Simulation summary

Q: What does HSE06 give for the S_Si-Sb_Si complex in Si (charge 0, spin 1/2, about C3v symmetry, nucleus: S with 3 Si at 2.31 Å, part of the defect, 2.31 Å from the atom with the most spin) (remark: the cell is far too small for this state; the isotropic part lacks core polarization)?
A: The ³³S Fermi contact hyperfine coupling is 139 MHz and the b(³³S) [A∥ = a + 2b] is 2.75 MHz.

Q: What does DD-PBE0 on HSE06 geometries give for the Hf_Si-S_O complex in α-quartz SiO₂ (charge +1, spin 1/2, about C1 symmetry, nucleus: S with 1 Si at 2.13 Å and 1 Hf at 2.74 Å, part of the defect and with the most spin) (remark: the isotropic part lacks core polarization)?
A: The ³³S Fermi contact hyperfine coupling is 27.1 MHz and the b(³³S) [A∥ = a + 2b] is 85.2 MHz.

Q: What does PBEsol on HSE06 geometries give for N on O's site next to S on O's site in β-Ga2O3 [C2/m] (charge 0, spin 1/2, on the O site with 3 Ga at a mean 1.91 Å and the O site with 3 Ga at a mean 1.87 Å, about C1 symmetry, nucleus: S with 3 Ga at 2.19 to 2.28 Å, part of the defect, 3.21 Å from the atom with the most spin) (remark: this charge is never the stable one; the isotropic part lacks core polarization)?
A: The ³³S Fermi contact hyperfine coupling is -0.43 MHz and the b(³³S) [A∥ = a + 2b] is 4.57 MHz.

Q: What does DD-PBE0 on HSE06 geometries give for the O_P-S_P complex in GaP (charge +1, spin 1/2, about Cs symmetry, nucleus: S with 4 Ga at 2.42 to 2.46 Å, part of the defect, 2.46 Å from the atom with the most spin) (remark: this charge is never the stable one; the isotropic part lacks core polarization)?
A: The ³³S Fermi contact hyperfine coupling is 23.5 MHz and the b(³³S) [A∥ = a + 2b] is 4.14 MHz.